First-principles data

crystal	space group	theory	volume per atom [A^3/atom]
ordered AuTe0.5S0.5	Cmc2_1	LDA	22.6